DFT results

[r²SCAN] O vacancy with 2 H added, near the interface between amorphous HfO₂ and the amorphous SiO₂ beneath it (model 2), z = 1.0 Å into amorphous HfO₂, with z = 0 at interface 1 (remark: one site in one model; a metastable level in HSE06; the passivant doesn't stay bonded at the defect; the same calculation in HSE06 missed its lab check): trap energy E_T − E_V for the +3/+2 transition, with respect to the a-HfO₂ valence band = 0.57 eV
[r²SCAN] oxygen vacancy near the a-HfO₂/a-Al₂O₃ interface, z = 1.9 Å into amorphous HfO₂, with z = 0 at interface 1 (remark: one site in one model; the glass itself may hold the carrier; the defect moves or rebonds away from this site; a lower structure may be missing; the same calculation in HSE06 missed its lab check): trap energy E_T − E_V for the +2/-2 transition, with respect to the a-HfO₂ valence band = 3.79 eV
[HSE06] O-site N near the a-HfO₂/a-InGaZn₄O₇ interface, mixed Ga/Zn coordination (1 Ga, 2 Zn), 4.0 Å inside a-InGaZn₄O₇ from interface 2 (remark: one site in one model; a metastable level; the glass itself may hold the carrier; not converged with the cell's size; this method missed its lab check): trap energy E_T − E_V for the +2/+1 transition, with respect to the a-HfO₂ valence band = 2.22 eV, trap level (+2/+1) below E_C of a-HfO₂ = 3.34 eV
[HSE06+D3(BJ)] interstitial oxygen close to the interface of a-HfO₂ on 1L MoS₂, 0.0 Å into the monolayer MoS2 from interface 2, bonded to 1 Hf + 1 S at charge 0, bonded to 1 Hf + 1 S at charge -2 (remark: one site in one model; a metastable level; includes a wider rearrangement of the stack; not converged with the cell's size; this method missed its lab check): trap energy E_T − E_V for the -1/-2 transition, with respect to the a-HfO₂ valence band = 2.86 eV, trap level (-1/-2) below E_C of a-HfO₂ = 2.70 eV